First-principles data

Q: What does r2SCAN give for Ti in place of Hf at the (011) twin boundary in m-HfO2 (Hf-site substitutional, d = 3.0 Å from the boundary plane, q = 0, 1 solute per 1.13 nm² of boundary area) (remark: not checked against measurements)?
A: The bulk-to-segregation-site energy difference for the solute, substitutional in bulk HfO2 as reference (negative = exothermic segregation) is -0.10 eV.